Computed values

low-density amorphous InGaZnO<sub>4</sub> (5.53 g/cm³), O atom (bonded to 3 In and 1 Zn; 2.65 Å from the defect) at an O vacancy holding one H (charge +1; as H on metal; the missing O was bonded to 3 In and 1 Zn; nearest metals In at 1.8 Å, In at 2.5 Å, In at 2.8 Å, In at 2.9 Å and Zn at 3.0 Å) / LAK on r2SCAN geometries (remark: such values missed their lab check; a learned potential made the glass; the sign means little, as η is near 1) / C_Q (e²qQ/h) of ¹⁷O -2.88 MHz